amorphous InGaZnO₄ generated with a cooling rate of 3 K/ps, O atom (bonded to 1 In and 2 Ga at 1.82 to 2.09 Å), pristine structure from quench run 4 / r²SCAN with semicore states (remark: such values missed their lab check; a learned potential made the glass) / ¹⁷O quadrupole coupling constant (C_Q): 5.76 MHz